Computed values

Task: estimate the r2SCAN-D4//PBE0-D3(BJ) result for the gas-phase reaction ZnMePh → ZnMe + Ph (remark: not checked against measurements).
Answer: bond dissociation enthalpy at 298 K 320.6 kJ/mol